Calculated properties

Q: What does r²SCAN+U give for BiNiO₃ (R3)?
A: The 15 component of the elastic stiffness tensor in Voigt notation is -5.3 GPa.